Within r2SCAN meta-GGA, SnCuCoSc (F-43m, no. 216) is found to have a bulk modulus of 134 GPa.